Compound  Symmetry  Case  Theory  Remark  Total magnetic moment per atom [μB per atom]  experiment
RhAg  Pm-3m  -  HSE06  -  0.61  -
FeMn2CoAl2  I4/mmm  -  r²SCAN+rVV10  -  1.76  -
Co2Cu2Al  I4/mmm  -  MS0  -  0.56  -
Gd3ZrO  P-4m2  -  HSE06  -  0.00  -
monoclinic wolframite-type CuWO4  P2/c  (010) in-plane biaxial strain of +3%  r2SCAN  not the ground state  0.17  -
Heusler FeCo2Ga  -  +1.5% axial strain along [111] at fixed cross-section  SCAN+rVV10  -  1.27  unstrained FeCo2Ga (Fm-3m): saturation moment per atom = 1.3 μB (low temperature compared to Tc, SQUID magnetometry)
Fe7Pd  Im-3m  -  HSE06  -  2.60  -
NiO  R-3m  -  LDA  -  0.00  -
MnFe2Al3  P4/mmm  -  PBEsol  -  0.53  -
MnAg2  P4/nmm  -  optB88-vdW  not the ground state  1.13  -
FePtNi10  C2/m  -0.8% uniaxial strain along [010]  MGGAC  -  0.92  -
LaRuBiO6  P312  -  r²SCAN+rVV10  -  0.22  -
V2ZrS5Te  P3m1  at the lattice parameters of V2MoS5Te  HSE06+D3(BJ)  -  0.24  -
Mn2CoNi  I-4m2  -  HSE06  -  2.73  -
FeCoSi2  P4/mmm  -  SCAN  -  0.28  -
GeCu2O4  C2/c  -  HSE06  -  0.00  -